Within PBEsol on HSE06 geometries, Co(Ge) in diamond-cubic germanium (at the measured lattice, charge 0, spin 1/2, about C3v symmetry, nucleus: Ge with 4 Ge at 2.45 to 2.47 Å, 3.97 Å from the atom with the most spin, mean of 6 alike) (remark: another electronic state than HSE06's; may be spin-contaminated; the isotropic part lacks core polarization) is found to have an isotropic ⁷³Ge hyperfine coupling a of 0.08 MHz and an axial ⁷³Ge hyperfine coupling b (A∥ = a + 2b) of 0.26 MHz.